Calculated properties

1. eulytite (Bi4Si3O12): r2SCAN shear modulus (isotropic average) 55.7 GPa, Young's modulus (isotropic average) 130 GPa, Poisson's ratio of a randomly oriented polycrystal 0.168, C11 144 GPa, C12 26.0 GPa, C13 26.0 GPa
2. Bi2ZnB2O7 (space group Pba2): PBE0 shear modulus (isotropic average) 49.9 GPa, Young's modulus (isotropic average) 128 GPa, Poisson's ratio of a randomly oriented polycrystal 0.279, C11 168 GPa, C12 56.8 GPa, C13 65.7 GPa
3. DyVO4 (space group I41/amd): B3LYP shear modulus (isotropic average) 53.8 GPa, Young's modulus (isotropic average) 142 GPa, Poisson's ratio of a randomly oriented polycrystal 0.323, C11 242 GPa, C12 43.9 GPa, C13 86.0 GPa; vs expt.: C11 = 242 GPa (tetragonal I4_1/amd, 298 K, Brillouin scattering), C12 = 50 GPa (tetragonal I4_1/amd, 298 K, Brillouin scattering)
4. dhcp La: HSEsol shear modulus (isotropic average) 15.0 GPa, Young's modulus (isotropic average) 37.7 GPa, Poisson's ratio of a randomly oriented polycrystal 0.257, C11 48.3 GPa, C12 20.0 GPa, C13 11.6 GPa; vs expt.: shear modulus = 14.91 GPa (A3 (hexagonal)), Young's modulus = 39.2 GPa (α), Poisson's ratio = 0.28 (α, 298 K)